{"compound": "amorphous 58.8SiO2–17.6K2O–23.5ZnO (mol%)", "method": "r2SCAN+rVV10", "remark": "a learned potential made the glass; the cells have voids; this method failed its lab check; its conductivities tend to be low", "Allen-Feldman thermal conductivity (600 K) [W/(m K)]": 0.612}
{"compound": "amorphous Ge21In20P12Se47", "method": "r2SCAN+rVV10", "remark": "a learned potential made the glass; this method failed its lab check; its conductivities tend to be low", "Allen-Feldman thermal conductivity (100 K) [W/(m K)]": 0.181, "Allen-Feldman thermal conductivity (150 K) [W/(m K)]": 0.196, "Allen-Feldman thermal conductivity (200 K) [W/(m K)]": 0.202, "Allen-Feldman thermal conductivity (250 K) [W/(m K)]": 0.205, "Allen-Feldman thermal conductivity (400 K) [W/(m K)]": 0.209, "Allen-Feldman thermal conductivity (500 K) [W/(m K)]": 0.209}
{"compound": "amorphous Ga13In8Se79", "method": "r2SCAN+rVV10", "remark": "a learned potential made the glass; this method failed its lab check; its conductivities tend to be low", "Allen-Feldman thermal conductivity (100 K) [W/(m K)]": 0.140, "Allen-Feldman thermal conductivity (150 K) [W/(m K)]": 0.148, "Allen-Feldman thermal conductivity (200 K) [W/(m K)]": 0.151, "Allen-Feldman thermal conductivity (250 K) [W/(m K)]": 0.153, "Allen-Feldman thermal conductivity (400 K) [W/(m K)]": 0.155, "Allen-Feldman thermal conductivity (500 K) [W/(m K)]": 0.156}
{"compound": "amorphous Ge44Sb19Se37", "method": "r2SCAN+rVV10", "remark": "a learned potential made the glass; this method failed its lab check; its conductivities tend to be low", "Allen-Feldman thermal conductivity (600 K) [W/(m K)]": 0.197}
{"compound": "amorphous 75.8SiO2–15.5P2O5–8.7Al2O3 (mol%)", "method": "r2SCAN+rVV10", "remark": "a learned potential made the glass; the cells have voids; this method failed its lab check; its conductivities tend to be low", "Allen-Feldman thermal conductivity (600 K) [W/(m K)]": 1.03}
{"compound": "amorphous 60Al2O3–32GeO2–8ZrO2 (mol%)", "method": "r2SCAN+rVV10", "remark": "a learned potential made the glass; this method failed its lab check; its conductivities tend to be low", "Allen-Feldman thermal conductivity (100 K) [W/(m K)]": 0.483, "Allen-Feldman thermal conductivity (150 K) [W/(m K)]": 0.741, "Allen-Feldman thermal conductivity (200 K) [W/(m K)]": 0.936, "Allen-Feldman thermal conductivity (250 K) [W/(m K)]": 1.08, "Allen-Feldman thermal conductivity (400 K) [W/(m K)]": 1.32, "Allen-Feldman thermal conductivity (500 K) [W/(m K)]": 1.40}
{"compound": "amorphous Hf59Ti24Ta17 oxide", "method": "r2SCAN+rVV10", "remark": "a learned potential made the glass; this method failed its lab check; its conductivities tend to be low", "Allen-Feldman thermal conductivity (600 K) [W/(m K)]": 1.01}
{"compound": "amorphous 70HfO2–30ZnO (mol%)", "method": "r2SCAN+rVV10", "remark": "a learned potential made the glass; this method failed its lab check; its conductivities tend to be low", "Allen-Feldman thermal conductivity (600 K) [W/(m K)]": 0.978}